Pnna BiTaO4(010) on F-43m BN(110)
functional: r2SCAN+rVV10 with HSE06 band edges
ΔEv (BiTaO4 relative to BN): 1.92 eV
ΔEc (BiTaO4 relative to BN): 0.34 eV

P-4m2 InGaAs2(100) [zincblende (110)] on I-43d Sc4C3(110)
functional: r2SCAN+rVV10 with HSE06 band edges
ΔEv (InGaAs2 relative to Sc4C3): -0.84 eV
ΔEc (InGaAs2 relative to Sc4C3): -1.26 eV

XeF4 (10-2)/TiO2 (112) (I41/amd)
functional: r2SCAN+rVV10 with HSE06 band edges
ΔEv (XeF4 relative to TiO2): -0.52 eV
ΔEc (XeF4 relative to TiO2): 0.53 eV

P63/mmc CuScO2(11-20) on Fd-3m MgAl2O4(100)
functional: r2SCAN+rVV10 with HSE06 band edges
ΔEv (CuScO2 relative to MgAl2O4): 1.90 eV
ΔEc (CuScO2 relative to MgAl2O4): -1.72 eV

AgInO2 (01-12)/LaSF (001)
functional: r2SCAN+rVV10 with HSE06 band edges
ΔEv (AgInO2 relative to LaSF): 0.43 eV
ΔEc (AgInO2 relative to LaSF): -0.31 eV

F-43m CuBr(100) on F-43m ZnSe(100), fit 2
functional: r2SCAN+rVV10 with HSE06 band edges
remark: not checked against measurements
ΔEv (CuBr relative to ZnSe): 0.74 eV
ΔEc (CuBr relative to ZnSe): 0.58 eV

F-43m CuI(100) on I-42d MgSiAs2(001), fit 2
functional: r2SCAN+rVV10 with dielectric-dependent hybrid r2SCAN band edges
remark: not checked against measurements
ΔEv (CuI relative to MgSiAs2): 0.54 eV
ΔEc (CuI relative to MgSiAs2): 1.50 eV

P-4m2 AlGaAs2(001) [zincblende (100)] on I-42d ZnSnP2(100), fit 2
functional: r2SCAN+rVV10
remark: not checked against measurements
ΔEv (AlGaAs2 relative to ZnSnP2): 0.01 eV
ΔEc (AlGaAs2 relative to ZnSnP2): 0.09 eV

InGaSb2 (001) [zincblende (100)]/HgCdTe2 (001) [zincblende (100)], fit 2
functional: r2SCAN+rVV10 with dielectric-dependent hybrid r2SCAN band edges
remark: not checked against measurements
ΔEv (InGaSb2 relative to HgCdTe2): 0.38 eV
ΔEc (InGaSb2 relative to HgCdTe2): -0.06 eV

Pbam Ca2SnO4(101) on Pnma Ca3AsN(100)
functional: r2SCAN+rVV10 with HSE06 band edges
ΔEv (Ca2SnO4 relative to Ca3AsN): -3.61 eV
ΔEc (Ca2SnO4 relative to Ca3AsN): -0.76 eV

cubic CdS (110)/tetragonal BaTiO3 (100)
functional: r2SCAN+rVV10 with HSE06 band edges
ΔEv (CdS relative to BaTiO3): 1.56 eV
ΔEc (CdS relative to BaTiO3): 0.39 eV

Sc2O3 (110)/Ag2O (110)
functional: r2SCAN+rVV10 with HSE06 band edges
ΔEv (Sc2O3 relative to Ag2O): -1.27 eV
ΔEc (Sc2O3 relative to Ag2O): 3.39 eV